First-principles data

monoclinic Ir<sub>4</sub>Ge<sub>3</sub>B (space group Pm, #6); r2SCAN meta-GGA; crystal density: 14.47 g/cm^3; formation energy ΔE<sub>cp</sub> relative to the most competing phases: 116 meV per atom; E<sub>coh</sub> per atom: 6.00 eV per atom; total DOS at the Fermi energy: 0.27 per eV per atom
orthorhombic Mg<sub>2</sub>Al<sub>2</sub>O<sub>5</sub> (space group Pmma, #51), Cu<sub>i</sub>; r²SCAN, against HSE06's band edges; E<sub>C</sub> − E<sub>D</sub>: 1.25 eV; trap depth of the deepest defect level, relative to the nearest band edge: 1.54 eV
KSrHfTaN4 (space group P4/nmm); r2SCAN meta-GGA; modulus of rigidity: 46 GPa; elastic modulus (E): 119 GPa
CaHg2Cd3F12 (space group Pmm2), (110) surface; r²SCAN+rVV10; valence band maximum below the vacuum level: 8.2 eV
rock-salt barium oxide (space group Fm-3m, #225); PBE0; E<sub>form</sub>: -2.6 eV per atom [expt.: formation enthalpy = -553.5 kJ/mol (NaCl type, 298 K)]
orthorhombic YScGe<sub>2</sub> (space group Amm2, #38); r²SCAN+rVV10; atomic volume: 21 Å3/atom
monoclinic CuTaO<sub>3</sub> (space group C2/m, #12); HSE06 hybrid DFT; E<sub>form</sub>: -2.2 eV per atom
rhombohedral Ca<sub>4</sub>PdSe<sub>3</sub> (space group R-3m, #166); r²SCAN+rVV10; modulus of rigidity: 32 GPa; elastic modulus (E): 80 GPa
triclinic AgNb<sub>2</sub>F<sub>12</sub> (space group P-1, #2); HSE06 hybrid DFT; calculated minimum direct energy gap: 3.28 eV; bandgap calculated with spin–orbit coupling (SOC): 3.23 eV
monoclinic CaZn<sub>2</sub>MnN<sub>16</sub>H<sub>32</sub>Cl<sub>8</sub> (space group P2/m, #10); r²SCAN+rVV10; bulk elastic modulus: 28 GPa
HfZrO4 (space group P-1); r²SCAN+rVV10; crystal density: 8.01 g/cm^3; formation energy ΔE<sub>cp</sub> relative to the most competing phases: 1 meV per atom; E<sub>coh</sub> per atom: 7.85 eV per atom
TiVO4 (space group P-421m); r²SCAN+U; net magnetization: 0.0 μ_B/atom
trigonal MgNi<sub>3</sub>In<sub>2</sub> (space group P-3m1, #164); r2SCAN meta-GGA; E<sub>form</sub>: -0.2 eV per atom
monoclinic Hf<sub>2</sub>Te (space group C2/m, #12); r2SCAN meta-GGA; atomic volume: 26 Å3/atom
hexagonal NaTiW<sub>3</sub>Si<sub>8</sub>N<sub>16</sub>(0001) slab (space group P-6m2, #187); r2SCAN meta-GGA; E<sub>surf</sub>: 0.3 J m⁻²
triclinic V<sub>19</sub>S<sub>36</sub> (space group P1, #1); r2SCAN meta-GGA; atomic volume: 18 Å3/atom
trigonal ordered Zr<sub>1.5</sub>Ti<sub>1.5</sub>Mo<sub>2</sub>Te<sub>1.5</sub>Se<sub>3.5</sub>S<sub>5</sub>(0001) slab (space group P3, #143); r2SCAN meta-GGA; E<sub>surf</sub>: 0.0 J m⁻²
monoclinic BiAuO<sub>2</sub> (space group C2/c, #15); HSE06 hybrid DFT; calculated VBM–CBM gap: 2.3 eV
cubic Ba<sub>8</sub>ScHf<sub>3</sub>Ta<sub>4</sub>O<sub>24</sub> (space group Pm-3m, #221), neutral V<sub>O</sub>; r2SCAN meta-GGA; vacancy-induced Δμ<sub>tot</sub>: 0.00 μB
CsSi (space group C2/c); r²SCAN+rVV10; crystal density: 3.49 g/cm^3; formation energy ΔE<sub>cp</sub> relative to the most competing phases: 11 meV per atom; E<sub>coh</sub> per atom: 2.98 eV per atom
cubic perovskite barium zirconate, non-spin-polarized; r2SCAN meta-GGA; crystal density: 6.17 g/cm^3; E<sub>coh</sub> per atom: 6.83 eV per atom [expt.: BaZrO3 (Pm-3m): density = 6.26 g/cm³ (pycnometry)]
tetragonal Bi<sub>2</sub>OS<sub>2</sub> (space group P4/nmm, #129); G₀W₀@r²SCAN (with r²SCAN's spin-orbit coupling added); calculated direct QP gap (G₀W₀+SOC): 0.76 eV; calculated ΔE<sub>g</sub> (direct minus fundamental, SOC-corrected G0W0): 0.00 eV
rhombohedral CuZrNS (space group R-3m, #166); r2SCAN meta-GGA; modulus of rigidity: 61 GPa; elastic modulus (E): 160 GPa
TiNb3Al8 (space group P4/mmm); r2SCAN meta-GGA (remark: the magnetic order is undecided); largest atomic magnetic moment: 0.38 μB; magnetization: 0.01 T; unsigned degree of spin polarisation at E<sub>F</sub>: 12 %; ferromagnetic stabilization energy relative to the lowest competing magnetic order: 0.0 meV per magnetic atom
cubic Pr<sub>3</sub>Os<sub>4</sub>Ge<sub>13</sub> (space group Pm-3n, #223); r2SCAN meta-GGA; atomic volume: 19 Å3/atom
triclinic Ca<sub>6</sub>La<sub>5</sub>AuGa<sub>18</sub>O<sub>6</sub>S<sub>36</sub> (space group P1, #1); HSE06 hybrid DFT; calculated VBM–CBM gap: 1.8 eV
Ca9Si4O16(O2) (space group P21), (101) surface; r2SCAN meta-GGA; E<sub>surf</sub>: 1.1 J m⁻²
monoclinic CaY(BO<sub>3</sub>)(CO<sub>3</sub>) (space group P2/c, #13); r2SCAN meta-GGA; net magnetization: 0.0 μ_B/atom
Rb4CdW2O6F6 (space group R-3m); r²SCAN+rVV10; bulk elastic modulus: 39 GPa
orthorhombic NaAl<sub>7</sub>Cr<sub>7</sub>Sb<sub>8</sub>TeO<sub>48</sub> (space group Cmm2, #35); r²SCAN+U; bulk elastic modulus: 219 GPa
tetragonal Li<sub>2</sub>ZnGe<sub>5</sub> (space group I-42d, #122); r²SCAN+rVV10; calculated VBM–CBM gap: 0.4 eV
orthorhombic Ti<sub>3</sub>W<sub>3</sub>Be<sub>4</sub>Si<sub>2</sub>(302) slab (space group Amm2, #38); r2SCAN meta-GGA; E<sub>surf</sub>: 3.0 J m⁻²